wet-etch step in which aqueous HF$_{2}$⁻ and NH$_{4}$⁺ together break the Si-Ge bond of the SiGe model SiH$_{2}$(OH)-GeH$_{3}$, associative route in 1 M pre-associated etchant with 3 extra explicit solvent waters by ωB97M-V/C-PCM//B3LYP-D4 (remark: this method missed its lab check; ωB97M-V's barriers for Ge and SiGe are far above those from measured etch rates) → Gibbs free energy barrier at 25 °C (largest rise from the reactants or any preceding minimum) 65.3 kJ/mol, log₁₀(k$_{TST}$/s⁻¹) per bond (25 °C, [preassociated etchant] = 1 M) 1.4
water-induced Si–O bond rupture in a low-κ organosilicate modeled as a Si(CH$_{3}$)(OH)$_{2}$-OSiH$_{3}$ cluster in aqueous solution, no further explicit waters, etchant at 1 mol/L, an alternative to the lowest path found, direct path with no adduct by r²SCAN-D4/SMD//B3LYP-D4 (remark: this method missed its lab check) → Gibbs free energy barrier at 25 °C (largest rise from the reactants or any preceding minimum) 143.9 kJ/mol